Computed values

Compound & Theory & Remark & Acceptor ionisation energy [eV] \\
\hline
ZnTe, doped with 10^19.5 cm⁻³ Li, grown at 1000 °C with anion share 0.85 & HSE (33% exact exchange) with Kumagai-Oba correction & - & 0.0447 \\
beryllium-doped c-GaN with a doping level of 10^15.2 cm⁻³, grown in 10^0 bar of hydrogen at 800 °C (anion share 1) and post-annealed at 800 °C & VASP (PBEsol with hybrid band edges) & hydrogen from H2 or its compound with the anion, whichever gives it the lower chemical potential & 0.127 \\
Cu₂O:Na (N_Na = 10^18.5 cm⁻³, T_growth = 1000 °C, anion share = 1) & HSE06 defect energies with PBEsol corrections & - & 0.145 \\
GaAs:Zn (N_Zn = 10^19.15 cm⁻³, T_growth = 850 °C, anion share = 0.55) & HSE (33% exact exchange) with PBEsol spin-orbit shift & - & 0.0236 \\
GeO₂ doped to 10^19 cm⁻³ with gallium, grown at 800 °C in 10^−1 bar of hydrogen with the anion chemical potential a fraction 1 of the way from the anion-poor to the anion-rich limit, and subsequently annealed at 750 °C & VASP (PBEsol with hybrid band edges) & hydrogen from H2 or its compound with the anion, whichever gives it the lower chemical potential & 0.178 \\
aluminum-doped 4H-SiC with a doping concentration of 10^19.4 cm⁻³, annealed at 1200 °C after growth at 1800 °C, an anion share of 1 and a hydrogen pressure of 10^−1 bar & HSE06 with charged-cell correction & hydrogen from H2 or its compound with the anion, whichever gives it the lower chemical potential & 0.213 \\
GaAs, doped with 10^17 cm⁻³ Be, grown at 1000 °C with anion share 0.6 & HSE (33% exact exchange) with charged-cell correction & - & 0.0205 \\
AlN:Mg (N_Mg = 10^16 cm⁻³, T_growth = 750 °C, anion share = 1) & VASP (PBEsol with hybrid band edges) & - & 1.22 \\
magnesium-doped CuScO₂ with a dopant concentration of 10^20.7 cm⁻³, grown at 1100 °C with anion and copper shares of 0.7 and 1 respectively & HSE06 with PBEsol spin-orbit and vibrational shifts & - & 0.256 \\
ZnO, doped with 10^18 cm⁻³ Li, grown at 1050 °C with anion share 0.97 and 10^0 bar of hydrogen, annealed at 1000 °C & VASP (PBEsol with hybrid band edges) & hydrogen from H2 or its compound with the anion, whichever gives it the lower chemical potential & 0.400 \\